Computed values

Task: estimate the r²SCAN result for the (001) Al2 Ir1 La1 Pt1 surface [P4/nmm] (La termination above Al).
Answer: WF 2.38 eV